compound  space group  system  theory  remark  ΔE_f [eV]
SrLaRu2Si2  P4mm  neutral Ru-on-La antisite, 24-atom cell, from the pure elements  PET-OMat-S (machine-learned potential)  -  3.57
V2MoB6  #191  neutral vacant vanadium site (Va_V), 54-atom supercell, elemental reference states  hybrid DFT (HSE06)  doubtful: it includes the strain energy of another functional's geometry  1.82
Ag3Mn3VSe8  #166  neutral vacant selenium site (Va_Se) (6-fold site), 30-atom supercell, elemental reference states  DFT (r2SCAN)  -  1.42
LaIr2GeP  #129  neutral vacant iridium site (Va_Ir) (5-fold site), 30-atom supercell, elemental reference states  PET-OMat-S (machine-learned potential)  -  1.17
LaPtSn  P31m  neutral Sn vacancy, 27-atom cell, from the pure elements  PET-OMAD-S (machine-learned potential)  -  1.60
Mg2Zn3S2Te3  Cm  neutral Zn vacancy (site 2 of 3), 30-atom cell, from the pure elements  PET-OMat-S (machine-learned potential)  -  2.28
Mg2PbSnSe4  Pmm2  neutral Sn-on-Mg antisite (site 1 of 2), 32-atom cell, from the pure elements  SOGGA11  -  1.82
Ti2IrGe2  #128  neutral interstitial hydrogen atom (H_i), 40-atom supercell, elemental reference states  r2SCAN+SOC  -  0.13
MgHfNi4  #216  neutral vacant nickel site (Va_Ni), 24-atom supercell, elemental reference states  hybrid DFT (HSE06)  doubtful: it includes the strain energy of another functional's geometry  1.74
Mg2Cd6S3Se5  Cm  neutral Cd vacancy (site 3 of 6), 32-atom cell, from the pure elements  DFT (r2SCAN)  -  4.21
Ag2SnSbTe4  #10  neutral vacant tin site (Va_Sn), 32-atom supercell, elemental reference states  DFT (r2SCAN)  -  1.19
NaAlPb2O6  #146  neutral sodium-on-aluminum antisite defect (Na_Al), 40-atom supercell, elemental reference states  hybrid DFT (HSE06)  doubtful: it includes the strain energy of another functional's geometry  8.86